{"compound": "Cu2NiPt", "space_group": "Cm", "method": "r²SCAN", "remark": "doubtful", "magnetic moment [μB per atom]": 0.16}